When an O vacancy defect near the interface of an amorphous SiO$_2$ film with a β-Ga$_2$O$_3$($\bar{2}$01) substrate (5.1 Å into the amorphous SiO2 from interface 1, total charge 0, reaction: Si-Si + a free H atom → Si• + H-Si, or a bridge of H) is calculated with RPBE (remark: one path at one site in one model; the start is hardly a minimum; not checked against measurements), the relative energy of the initial state, neutral site plus free H atom as reference is 0.34 eV.

When near-interface O vacancy in SiO$_2$/Si(110) (2.6 Å into the amorphous SiO2 from interface 1, total charge 0, reaction: Si-Si + a free H atom → Si• + H-Si, or a bridge of H) is calculated with RPBE (remark: one path at one site in one model; not checked against measurements), the relative energy of the initial state, neutral site plus free H atom as reference is 0.39 eV and the product-state energy relative to the neutral site and a H atom in vacuum is -0.59 eV.

We ran LC-ωPBE on oxygen vacancy (V_O) close to the interface between amorphous HfO$_2$ and amorphous SiO$_2$ (model 2) (5.3 Å into the amorphous SiO2 from interface 1, total charge 0, reaction: Si-Si + a free H atom → Si• + H-Si, or a bridge of H) (remark: one path at one site in one model; not checked against measurements) and found that its relative energy of the initial state, neutral site plus free H atom as reference is 0.08 eV, its saddle-point energy relative to the neutral site and a free H atom is 0.22 eV and its product-state energy relative to the neutral site and a H atom in vacuum is -1.62 eV.

We ran hybrid DFT (HSE06) on an oxygen vacancy close to the interface between SiO$_2$ and the polar faces of 4H-SiC (model 4) (5.1 Å into the amorphous SiO2 from interface 1, the Si face, (0001), of 4H-SiC against SiO2, total charge 0, reaction: Si-Si + a free H atom → Si• + H-Si, or a bridge of H) (remark: one path at one site in one model; not checked against measurements) and found that its relative energy of the initial state, neutral site plus free H atom as reference is 0.08 eV, its saddle-point energy relative to the neutral site and a free H atom is 0.13 eV and its product-state energy relative to the neutral site and a H atom in vacuum is -2.26 eV.